NZr (Fm-3m), free-standing 1.03 nm diameter [100] nanowire, 32 atoms/cell, cell formula Zr16N16 by PBEsol on rescaled r2SCAN geometries → density of states at the Fermi level 0.579 states/(eV atom)
Eu-doped polar orthorhombic HfO2 (Pca2₁) with Eu on 12.5% of cation sites and charge-compensating vacancies on 3.12% of O sites, zero stress, single Hf28Eu4O62 SQS cell, homogeneous polarization switching with polar and spacer layers interchanged by HSE06 on r2SCAN+rVV10 geometries (remark: 4f levels left out) → theoretical band-gap energy (at the transition state) 5.41 eV
reaction C6H6* → CHCHCHCHCHCH* on Ir(100) by rev-vdW-DF2 (remark: this method missed its lab check) → activation energy from the adsorbed reactant 1.53 eV, E_TS − E(gas-phase reactant) -1.58 eV
RuCp2 adsorbed on InP(100)-(2×2), ending in P dimers with one H each, coverage 0.72 per nm², intact by r2SCAN+rVV10 (remark: not checked against measurements) → adsorption energy, defined as E(adsorbate/surface) − E(surface) − E(free adsorbate) -0.66 eV
the reaction SiH4* → SiH3* + H* on Ni/Si-terminated NiSi(111) precovered with 6.9 Cl per nm², 1.16 nm² cell by RPBE//rev-vdW-DF2 (remark: not checked against measurements; the layer rearranges into a higher form than its reference, and a lower one may exist) → Δ_rE for separately adsorbed species -0.10 eV
C_O + H near the interface of amorphous HfO2 on amorphous InGa3Zn2O8, 1.9 Å into the a-InGa3Zn2O8 from interface 1 by DFT-r2SCAN (remark: one site in one model; includes a wider rearrangement of the stack; not checked against measurements) → detachment energy of hydrogen as a free atom, with the charge state staying at +1 3.79 eV, detachment energy of hydrogen as a free atom, with the charge state staying at 0 2.68 eV, detachment energy of hydrogen as a free atom, with the charge state staying at -1 4.43 eV
amorphous Ga-Zn oxide (Ga:Zn = 5:1), O atom (bonded to 3 Ga; 3.60 Å from the defect) at an O vacancy with one H 4.0 Å away (charge +1; as H on metal; the missing O was bonded to 3 Ga; the metals nearest to the vacant site are Ga at 1.7 Å, Ga at 2.1 Å, Ga at 2.4 Å, Ga at 3.0 Å and Ga at 3.4 Å) by DFT-r2SCAN (remark: not checked against measurements; a learned potential made the glass; includes a lasting rearrangement of the glass; without the cell's charged background, about 0.2 eV higher per unit of positive charge; with the core hole its sign may differ) → initial-state oxygen 1s core-electron binding energy minus its mean value in the film without defects -0.06 eV, initial-state O 1s core-level shift (CLS) from the same atom's binding energy in the pristine structure -0.33 eV
one C atom on free-standing pristine monolayer 1H-WS2 by HSE06-D3(BJ) on r2SCAN+rVV10 geometries (remark: r2SCAN+rVV10 missed the one such barrier measured; a trap on the path costs more to leave; the top is a crossing of two spin states, not a saddle; partly strain, at r2SCAN+rVV10's lattice constant) → barrier height for translocation through the sheet starting from where it lands 1.02 eV
reaction NiCp(NO)* → Ni(cyclo[CCHCHCHCH])(NO)* + H* on Al-terminated NiAl(100) by harmonic transition-state theory on rev-vdW-DF2 (remark: this method missed its lab check on barriers; an adsorbate's ring lies on the surface, and has nearly left its metal; it probably has a faster way to split) → log10 of the forward rate constant in s⁻¹ at 200 °C 1.9, log10 of the forward rate constant in s⁻¹ at 300 °C 4.0, log10 of the forward rate constant in s⁻¹ at 400 °C 5.4, base-10 logarithm of the per-site reverse rate constant in s⁻¹ at 300 °C and unit coverages 0.1
the reaction TaCp(CO)4* → TaCp(CO)3* + CO* on N-terminated ε-TaN(10-11) by optB88-vdW//rev-vdW-DF2 (remark: this method puts whole depositions too far uphill) → Δ_rE for separately adsorbed species -2.19 eV
an O vacancy with added F near the interface of amorphous HfO2 on amorphous SiO2, 0.8 Å into the amorphous SiO2 from interface 1 by DFT-r2SCAN (remark: one site in one model; not checked against measurements) → detachment energy of fluorine as a free atom, with the charge state staying at +1 6.52 eV, energy gain on capture of a free F atom (positive if bound), Fermi level at the centre of the a-HfO2 gap 5.05 eV, fluorine binding energy (positive when bound, relative to the free atom) for E_F at the bottom of the conduction band of amorphous HfO2 2.83 eV
single Al atom adsorbed on monolayer 1T-ZrS2 by transition-state theory on HSE06//r2SCAN+rVV10 with r2SCAN+rVV10's prefactor (remark: the same calculation in r2SCAN+rVV10 missed its lab check on barriers; the program warned about an electronic state; may depend on the cell and k-mesh; only a scale, as the barrier is under 3 kT) → jump rate per path along the easiest diffusion direction at 400 °C 2.2e+11 s⁻¹
LaAlO3 in non-crystalline form, reaction La-O + CH3OH → La-OCH3 + H-O of one molecule with one La-O bond, one representative bond of length 2.64 Å between the attacked La (bound to 7 O) and the departing O (bound to 2 Al and 1 La, at 92° and 113° to the bond) by PBE0-D3(BJ) on r2SCAN+rVV10 geometries (remark: a learned potential made the glass; the attacked bond doesn't fully break) → theoretical zone-centre energy gap of the cell at the reaction's saddle point 5.92 eV, theoretical E_g(Γ) of the product cell 5.89 eV
a-InGaZnO4 model prepared by cooling at 3 K/ps, O atom (bonded to 1 Ga and 2 Zn; to 2 Ga and 2 Zn without the defect; 3.71 Å from the defect) at an O vacancy holding two H (charge +2; as one H on metal and a hydroxyl; the missing O was bonded to 2 In and 2 Zn; nearest metals In at 2.1 Å, In at 2.1 Å, Zn at 2.2 Å, Zn at 2.5 Å and Ga at 3.4 Å) by LAK on r2SCAN geometries (remark: such values missed their lab check; a learned potential made the glass) → ¹⁷O quadrupole coupling C_Q (eQV_zz/h) 4.35 MHz
the transition state of the gas-phase protolysis Ga(C2H5)3 + CH3CH2OH → Ga(CH3CH2O)(C2H5)2 + C2H6, singlet path by ωB97X-D3(BJ) → length of the Ga-C bond being cleaved 2.21 angstrom, Mayer bond order of the breaking Ga–C bond 0.57, length of the H-O bond being cleaved 1.21 angstrom, Mayer bond order of the breaking H–O bond 0.46, r(Ga–O) for the bond being formed 2.01 angstrom, forming-bond Ga-O Mayer BO 0.49
amorphous In-Ga mixed oxide with a molar In-to-Ga ratio of 1:2, Ga atom (with a share of the trapped electrons; neighbours O at 1.84, 1.95 and 2.05 Å; nearest metal Ga at 2.63 Å; 1.49 Å from the defect) at an O vacancy (charge 0; the missing O was bonded to 3 Ga; nearest metals Ga at 1.5 Å, Ga at 1.5 Å, Ga at 2.4 Å, Ga at 3.0 Å and Ga at 3.0 Å) by DFT-r2SCAN (remark: such values missed their lab check; a learned potential made the glass) → ⁷¹Ga quadrupole coupling C_Q (eQV_zz/h) -32.3 MHz, asymmetry parameter of the nuclear quadrupole interaction 0.44
α-cristobalite SiO2(101) with 4.9 single silanols per nm², reaction In-O-H* + InMe3 → In-O-InMe2* + CH4 (next cycle's ligand exchange; following O-H* + InMe3 → O-InMe2* + CH4 and then O-InMe2* + H2O → O-InMe(OH)* + CH4 and then O-InMe(OH)* + H2O → O-In(OH)2* + CH4; the grafted In is bonded to one O and one OH of the surface), 1.63 nm² cell by r2SCAN+rVV10 (remark: not checked against measurements; the reference surface relaxed to a lower form; the starting fragment isn't quite the equation's) → reactant E_ad (negative for exothermic adsorption) -0.84 eV
Ge(100)-(2×1) passivated with one H per dimer atom, in which 3.1 H/nm² have been swapped for Br, cell area 1.28 nm² by RPBE//r2SCAN+rVV10 (remark: r2SCAN+rVV10 missed its lab check on level shifts) → E_vac(modified) − E_vac(unmodified), each relative to the potential deep in the slab 0.87 eV
monoclinic HfO2 (P21/c), N_i–Zr_Hf pair, charge 0, spin 1/2, about C1 symmetry, nucleus: Hf with 7 O at 2.09 to 2.29 Å and 1 N at 2.18 Å, 2.18 Å from the atom with the most spin by DD-PBE0 on HSE06 geometries (remark: this charge is never the stable one; the isotropic part lacks core polarization) → ¹⁷⁷Hf isotropic hyperfine parameter a_iso -9.94 MHz, ¹⁷⁷Hf anisotropic hyperfine parameter b (A∥ = a + 2b) 0.74 MHz
ordered Hf0.5Zr0.5O2 (Pc), V_O–Ta_Hf pair, ordered alloy, lowest-energy configuration for each charge state by DFT-r2SCAN (remark: not checked against measurements) → relaxation volume in charge state 0 -3.8 Å^3
hydroxylated wurtzite ZnO(0001) with a bridging OH density of 5.6 × 10¹⁴ cm⁻², O atom (in C2H7O3Sn; bonded to H and Sn) of the adsorbed product of the step O-Sn(OMe)3* + H2O → O-Sn(OH)(OMe)2* + MeOH (earlier: Sn(OMe)4 monomer binds at O-H and loses OMe as MeOH), surface coverage 0.92 nm⁻² by r2SCAN ΔSCF on r2SCAN+rVV10 geometries (remark: its lab check passed, but had no case like this; the slab has an unscreened polarization field; the product may have lower forms) → relaxation contribution to the O 1s chemical shift with respect to the substrate peak 1.46 eV
reaction Cu(P(CH3)3)(Cp)* → Cu(P(CH3)3)* + (Cp)* on Al-terminated θ-CuAl2(001) precovered with 16.4 H per nm², A = 1.83 nm² by harmonic transition-state theory on r2SCAN+rVV10//rev-vdW-DF2 (remark: the same calculation in rev-vdW-DF2 missed its lab check on clean surfaces' barriers; the surface itself rearranges; the layer rearranges into a higher form than its reference, and a lower one may exist; the saddle has no imaginary mode on a rigid slab; may include a further rebuilding of the surface; may be too fast, as any rise to the separated fragments isn't counted) → log10 of the forward rate constant in s⁻¹ at 200 °C 12.1, log10 of the forward rate constant in s⁻¹ at 300 °C 12.6, log10 of the forward rate constant in s⁻¹ at 400 °C 12.9
SiH3N(CH3)2* scission to SiH2N(CH3)2* + H* over Ni-terminated δ-phase Ni2Si (100) (lattice axes b < a < c) carrying 3.8 preadsorbed N(CH3)2 per nm², A = 1.05 nm² by RPBE//rev-vdW-DF2 (remark: the surface itself rearranges; the layer rearranges into a higher form than its reference, and a lower one may exist; the reactant is unbound in this method, so this means little) → activation energy from the adsorbed reactant 0.07 eV
C (Fd-3m), Be on C's site next to a vacancy of C, charge -3, spin 1/2, about Cs symmetry, nucleus: C with 4 C at 1.54 to 1.55 Å, 2.47 Å from the atom with the most spin, mean of 4 alike by PBEsol on HSE06 geometries (remark: not a gapped ground state in this method) → A_iso(¹³C) 14.5 MHz, dipolar ¹³C hyperfine coupling constant T (A∥ = a_iso + 2T) 2.08 MHz, integrated spin magnetization in the atom's Voronoi volume 0.016 electrons
amorphous oxide with a metal composition of In:Ga:Zn = 3:2:1, In atom (bonded to 6 O; 3.49 Å from the defect) at an O vacancy holding one H (charge +1; as H on metal; the missing O was bonded to 1 In, 2 Ga and 1 Zn; nearest metals Ga at 1.9 Å, In at 2.4 Å, Zn at 2.5 Å, Ga at 2.6 Å and Ga at 3.5 Å) by HSE06 on r2SCAN geometries (remark: such values missed their lab check, which had only other elements; a learned potential made the glass; the sign means little, as η is near 1) → C_Q(¹¹⁵In) -186 MHz
cubic O3Y2, Si_Y–N_O pair, charge -1, spin 1/2, on the Y site with 6 O at a mean 2.28 Å, about C1 symmetry, nucleus: Y with 6 O at 2.22 to 2.78 Å, 3.89 Å from the atom with the most spin by r2SCAN on HSE06 geometries (remark: hardly checked against measurements for such a metal; this charge is never the stable one; the orbital term is left out, and may be large; the isotropic part lacks core polarization) → isotropic HFCC of ⁸⁹Y -66.7 MHz, Y-89 axial HFCC b (A∥ = a_iso + 2b) -5.57 MHz
breaking of the silicon-silicon bond in Si(OH)3-SiH2SiH3 (a molecular model of silicon) by the HF2⁻ ion in water, 3 additional explicit water molecules, 1 M etchant, associative pathway, not the lowest path found by ωB97M-V/C-PCM//B3LYP-D4 (remark: this method missed its lab check) → Gibbs free energy barrier at 25 °C (largest rise from the reactants or any preceding minimum) 47.5 kJ/mol
AlN, B_Al–B_Al pair, charge -1, spin 1/2, about C1 symmetry, nucleus: Al with 4 N at 1.89 to 1.92 Å, 3.1 Å from the atom with the most spin by PBEsol on HSE06 geometries (remark: this charge is never the stable one) → quadrupole coupling constant C_Q(²⁷Al) 2.06 MHz, integrated spin magnetization in the atom's Voronoi volume 0.016 electrons
one additional O atom incorporated in an amorphous Ni60Nb40 matrix, mean over sampled cells, zero-point vibrations neglected by RPBE on rescaled r2SCAN geometries (remark: not checked against measurements; a most stable site has a host atom moved to another place, and a lower one may have been missed; a learned potential made the glass) → solution energy per atom at the energetically most favourable site, relative to spin-triplet O2(g) -2.90 eV
bare Si0.5Ge0.5(100) slab with surface dimers buckled in a p(2 × 2) pattern, P atom (bonded to 3 H, and to Si of the surface) of intact adsorbed PH3, surface coverage 0.82 nm⁻² by PBEsol ΔSCF on r2SCAN+rVV10 geometries (remark: its lab check passed, but had no case like this; one random arrangement of the alloy) → E_B(P 2p3/2) (adsorbate-free surface E_vac = 0, calibrated to one experimental line) 136.57 eV
rhodium incorporated at one Al lattice site 5.3 Å beneath the Al3Ta(110) surface (Al-terminated) by RPBE on rescaled rev-vdW-DF2 geometries (remark: the same calculation in rev-vdW-DF2 missed its lab check on pure metals) → E_f(Rh_Al) with respect to solid Rh and Al -0.25 eV
GaN, Cd_Ga–Cd_Ga pair, net spin moment: 2 μB for charge 0, 1 μB for charge -1 by DD-r2SCAN + one-dimensional multiphonon theory with HSE06 coupling (remark: from an extrapolated curve; near or past the s-wave limit, so it only shows fast capture; such values missed their lab check badly, and real capture can be far faster) → direct nonradiative multiphonon hole capture cross section at T = 300 K, initial charge state -1 1.7e-13 cm²